LiSn2P2 (R-3m)
functional: GGA-PBEsol
Allen–Dynes logarithmic average frequency: 9.7 meV
London magnetic penetration depth of the defect-free crystal: 72 nm
intrinsic coherence length ξ0: 329 nm
superconducting gap variation over the Fermi surface: 35 %
electron–phonon coupling constant times mean square phonon energy: 141 meV²

Th3ScPb3Bi (R3m, #160)
functional: GGA-PBEsol
Allen–Dynes logarithmic average frequency: 9.8 meV
electron–phonon coupling constant times mean square phonon energy: 21 meV²

PtZnGe (F-43m, #216)
functional: GGA-PBEsol
Allen–Dynes logarithmic average frequency: 5.5 meV
London magnetic penetration depth of the defect-free crystal: 38 nm
intrinsic coherence length ξ0: 108 nm
superconducting gap variation over the Fermi surface: 28 %
electron–phonon coupling constant times mean square phonon energy: 110 meV²

Ti2HgC (P6_3/mmc, #194)
functional: GGA-PBEsol
Allen–Dynes logarithmic average frequency: 23.0 meV
electron–phonon coupling constant times mean square phonon energy: 328 meV²

LiCePd6 (Fm-3m, #225)
functional: GGA-PBEsol
Allen–Dynes logarithmic average frequency: 10.2 meV
electron–phonon coupling constant times mean square phonon energy: 37 meV²

CuS2 (R-3m, #166)
functional: GGA-PBEsol
Allen–Dynes logarithmic average frequency: 14.9 meV
London magnetic penetration depth of the defect-free crystal: 45 nm
intrinsic coherence length ξ0: 987 nm
electron–phonon coupling constant times mean square phonon energy: 175 meV²

hexagonal Laves phase ReBe2
functional: GGA-PBEsol
Allen–Dynes logarithmic average frequency: 25.3 meV
London magnetic penetration depth of the defect-free crystal: 42 nm
intrinsic coherence length ξ0: 628 nm
electron–phonon coupling constant times mean square phonon energy: 586 meV²

Sc2TlC (P63/mmc)
functional: GGA-PBEsol
Allen–Dynes logarithmic average frequency: 11.7 meV
electron–phonon coupling constant times mean square phonon energy: 125 meV²

Zr4RhCu (I422)
functional: GGA-PBEsol
Allen–Dynes logarithmic average frequency: 12.8 meV
London magnetic penetration depth of the defect-free crystal: 88 nm
intrinsic coherence length ξ0: 21 nm
superconducting gap variation over the Fermi surface: 25 %
electron–phonon coupling constant times mean square phonon energy: 203 meV²

Mg2AlB6 (P6/mmm, #191)
functional: r²SCAN
Allen–Dynes logarithmic average frequency: 62.0 meV
r2SCAN London penetration depth λL in the clean limit: 33 nm
intrinsic coherence length ξ0 from r²SCAN: 588 nm
Fermi-surface variation of the superconducting energy gap Δ calculated with r2SCAN: 169 %
electron–phonon coupling constant times mean square phonon energy in r2SCAN: 2275 meV²

TiZnAl (Cmmm, #65)
functional: GGA-PBEsol
Allen–Dynes logarithmic average frequency: 24.5 meV
electron–phonon coupling constant times mean square phonon energy: 178 meV²

BaPdCd (P6_3/mmc, #194)
functional: GGA-PBEsol
Allen–Dynes logarithmic average frequency: 5.5 meV
electron–phonon coupling constant times mean square phonon energy: 19 meV²

Ba2Cd (I4/mmm)
functional: GGA-PBEsol
Allen–Dynes logarithmic average frequency: 6.7 meV
London magnetic penetration depth of the defect-free crystal: 68 nm
intrinsic coherence length ξ0: 1708 nm
electron–phonon coupling constant times mean square phonon energy: 25 meV²

MoReRh2 (P4/mmm, #123)
functional: GGA-PBEsol
Allen–Dynes logarithmic average frequency: 18.1 meV
London magnetic penetration depth of the defect-free crystal: 38 nm
intrinsic coherence length ξ0: 105 nm
superconducting gap variation over the Fermi surface: 63 %
electron–phonon coupling constant times mean square phonon energy: 246 meV²

LaAuSi (I4_1md, #109)
functional: GGA-PBEsol
Allen–Dynes logarithmic average frequency: 12.0 meV
London magnetic penetration depth of the defect-free crystal: 85 nm
intrinsic coherence length ξ0: 74 nm
superconducting gap variation over the Fermi surface: 66 %
electron–phonon coupling constant times mean square phonon energy: 174 meV²

trigonal BaSi2 (P-3m1)
functional: GGA-PBEsol
Allen–Dynes logarithmic average frequency: 19.8 meV
London magnetic penetration depth of the defect-free crystal: 58 nm
intrinsic coherence length ξ0: 1993 nm
electron–phonon coupling constant times mean square phonon energy: 260 meV²

AuCu3-type ThSn3 (Pm-3m, #221)
functional: r²SCAN
Allen–Dynes logarithmic average frequency: 8.1 meV
r2SCAN London penetration depth λL in the clean limit: 36 nm
intrinsic coherence length ξ0 from r²SCAN: 225 nm
Fermi-surface variation of the superconducting energy gap Δ calculated with r2SCAN: 34 %
electron–phonon coupling constant times mean square phonon energy in r2SCAN: 74 meV²

LiCd (Pm-3m, #221)
functional: GGA-PBEsol
Allen–Dynes logarithmic average frequency: 10.6 meV
London magnetic penetration depth of the defect-free crystal: 30 nm
intrinsic coherence length ξ0: 2490 nm
electron–phonon coupling constant times mean square phonon energy: 177 meV²

Na2PdH4 (I4/mmm, #139)
functional: GGA-PBEsol
Allen–Dynes logarithmic average frequency: 68.2 meV
London magnetic penetration depth of the defect-free crystal: 49 nm
intrinsic coherence length ξ0: 8817 nm
electron–phonon coupling constant times mean square phonon energy: 3534 meV²

CaPtH2 (P4/mmm, #123)
functional: GGA-PBEsol
Allen–Dynes logarithmic average frequency: 23.4 meV
London magnetic penetration depth of the defect-free crystal: 34 nm
intrinsic coherence length ξ0: 1678 nm
electron–phonon coupling constant times mean square phonon energy: 2019 meV²

PdGaSi (F-43m, #216)
functional: GGA-PBEsol
Allen–Dynes logarithmic average frequency: 11.5 meV
London magnetic penetration depth of the defect-free crystal: 35 nm
intrinsic coherence length ξ0: 361 nm
superconducting gap variation over the Fermi surface: 28 %
electron–phonon coupling constant times mean square phonon energy: 227 meV²

LiAlSi (P4/nmm, #129)
functional: GGA-PBEsol
Allen–Dynes logarithmic average frequency: 19.0 meV
London magnetic penetration depth of the defect-free crystal: 99 nm
intrinsic coherence length ξ0: 2489 nm
electron–phonon coupling constant times mean square phonon energy: 234 meV²

SrNiAl2Si (I4mm)
functional: GGA-PBEsol
Allen–Dynes logarithmic average frequency: 22.9 meV
electron–phonon coupling constant times mean square phonon energy: 222 meV²

ScZr2Sn (P4/mmm, #123)
functional: GGA-PBEsol
Allen–Dynes logarithmic average frequency: 12.1 meV
London magnetic penetration depth of the defect-free crystal: 63 nm
intrinsic coherence length ξ0: 36 nm
superconducting gap variation over the Fermi surface: 56 %
electron–phonon coupling constant times mean square phonon energy: 191 meV²